Computed values

crystal, symmetry, case, functional, remark, result
Janus PtSSe, -, "freestanding sheet, layer count 1", rev-vdW-DF2, -, theoretical smallest direct gap 1.621 eV
Li8ZrO6, R-3, "N substituting for O, 8.33% N", GGA-PBEsol, -, net spin moment of the cell 0.999 μB; largest spin moment on one atom 0.502 μB
Al2PAs, Pmn21, "(110) surface, 6.8 Å film", HSE06@PBE, -, electron affinity 3.51 eV
Sb2Se2Te, -, "point defect As_Te in a sheet, substitution level 1/7", HSE, "doubtful: the k-points may have missed a band edge, or a crossing of bands", ionization potential 5.87 eV